Simulation summary

BiNa₃, (10-10)-oriented slab, approximately 9 Å thick, with Li on the outermost Na sites / PBEsol / avg. NN distance rNN 2.868 angstrom / z_max − z_min of the atomic positions 6.391 angstrom / first-neighbor distance from a substitutional site to the film's host atoms 2.646 angstrom
ZrC, (001) film, about 9 Å thick, with Nb for the outermost Zr / PBE / avg. NN distance rNN 2.178 angstrom / z_max − z_min of the atomic positions 6.891 angstrom / first-neighbor distance from a substitutional site to the film's host atoms 2.037 angstrom
Ir3Rh (C2/m), (010) surface, 8.1 Å film / PBEsol / avg. NN distance rNN 2.588 angstrom / separation of the film's two opposite outermost atomic planes 6.539 angstrom / shortest interatomic distance 2.571 angstrom
beta-Sn (I41/amd), (100) surface, 8.9 Å film / PBE / avg. NN distance rNN 3.058 angstrom / separation of the film's two opposite outermost atomic planes 5.699 angstrom / shortest interatomic distance 3.025 angstrom
Ga₂In₂K(100) surface (I4/mmm), 6.9 Å thick film / PBEsol / avg. NN distance rNN 2.857 angstrom / separation of the film's two opposite outermost atomic planes 4.888 angstrom / shortest interatomic distance 2.554 angstrom
cubic Ag2O (Pn-3m), (111) surface, 10.9 Å film / PBEsol / avg. NN distance rNN 2.040 angstrom / separation of the film's two opposite outermost atomic planes 9.483 angstrom / shortest interatomic distance 2.012 angstrom
La₂O₂Se(11-20) surface (P-3m1), 6.1 Å thick film / PBEsol / avg. NN distance rNN 2.444 angstrom / separation of the film's two opposite outermost atomic planes 4.374 angstrom / shortest interatomic distance 2.251 angstrom
B27 BFe(001) surface, 5.9 Å thick film / PBEsol / avg. NN distance rNN 1.894 angstrom / separation of the film's two opposite outermost atomic planes 4.897 angstrom / shortest interatomic distance 1.678 angstrom
RhTaTe₄ (Pmn2₁), atomically thin sheet, 2-layer stack / PBE+D3(BJ) / avg. NN distance rNN 2.694 angstrom / z_max − z_min of the atomic positions 10.48 angstrom / average interlayer distance d 6.476 angstrom
fluorite-type CoSi2 (Fm-3m), (111) surface, 12.4 Å film / PBE / avg. NN distance rNN 2.303 angstrom / separation of the film's two opposite outermost atomic planes 10.58 angstrom / shortest interatomic distance 2.288 angstrom
CdMgO₄Zn₂(11-20) surface (P3m1), 8.3 Å thick film / PBEsol / avg. NN distance rNN 1.952 angstrom / separation of the film's two opposite outermost atomic planes 7.310 angstrom / shortest interatomic distance 1.848 angstrom
TiMoGe2Si2 (C2), (100) surface, 8.4 Å film / PBE / avg. NN distance rNN 2.561 angstrom / separation of the film's two opposite outermost atomic planes 7.051 angstrom / shortest interatomic distance 2.538 angstrom
Al2O3 (R3m), (11-20) surface, 9.1 Å film / r2SCAN / avg. NN distance rNN 1.794 angstrom / separation of the film's two opposite outermost atomic planes 8.616 angstrom / shortest interatomic distance 1.697 angstrom
TaNbCN (R3m), (11-20) surface, 7.8 Å film / PBEsol / avg. NN distance rNN 2.093 angstrom / separation of the film's two opposite outermost atomic planes 6.332 angstrom / shortest interatomic distance 2.056 angstrom
CdHg2Te3 (Imm2), (010) surface, 13.8 Å film / PBEsol / avg. NN distance rNN 2.780 angstrom / separation of the film's two opposite outermost atomic planes 11.95 angstrom / shortest interatomic distance 2.766 angstrom
O₆Pb₅Sn (Pm), atomically thin sheet, 1 layer thick / rVV10 / avg. NN distance rNN 2.301 angstrom / z_max − z_min of the atomic positions 2.474 angstrom / cell length a 4.177 angstrom / unit-cell edge length b 11.51 angstrom
S₂Zr (P-3m1), atomically thin sheet, 2-layer stack / PBE+D3(BJ) / avg. NN distance rNN 2.559 angstrom / z_max − z_min of the atomic positions 8.669 angstrom / average interlayer distance d 5.745 angstrom
hexagonal InN(10-10) surface, 6.1 Å thick film / PBEsol / avg. NN distance rNN 2.063 angstrom / separation of the film's two opposite outermost atomic planes 4.123 angstrom / shortest interatomic distance 2.040 angstrom
C₂HfTa(11-20) surface (R-3m), 9.5 Å thick film / LDA / avg. NN distance rNN 2.155 angstrom / separation of the film's two opposite outermost atomic planes 7.857 angstrom / shortest interatomic distance 2.067 angstrom
Au (Fm-3m), (111) surface, 14.4 Å film / PBE / avg. NN distance rNN 2.950 angstrom / separation of the film's two opposite outermost atomic planes 12.11 angstrom / shortest interatomic distance 2.949 angstrom
BaS₂Sn, (010)-oriented slab, approximately 12 Å thick, with Pb on the outermost Ba sites / PBEsol / avg. NN distance rNN 2.641 angstrom / z_max − z_min of the atomic positions 8.775 angstrom / first-neighbor distance from a substitutional site to the film's host atoms 2.671 angstrom
N₂RuZr(11-20) surface (R-3m), 9.9 Å thick film / PBEsol / avg. NN distance rNN 2.112 angstrom / separation of the film's two opposite outermost atomic planes 8.187 angstrom / shortest interatomic distance 2.063 angstrom
ordered Sb₂S₁.₅Se₁.₅ (Pmc2₁), atomically thin sheet, 1 layer thick / PBE+D3(BJ) / avg. NN distance rNN 2.572 angstrom / z_max − z_min of the atomic positions 6.781 angstrom / cell length a 3.895 angstrom / unit-cell edge length b 9.332 angstrom
GeSiTi(110) surface (F222), 8.4 Å thick film / PBEsol / avg. NN distance rNN 2.528 angstrom / separation of the film's two opposite outermost atomic planes 7.487 angstrom / shortest interatomic distance 2.484 angstrom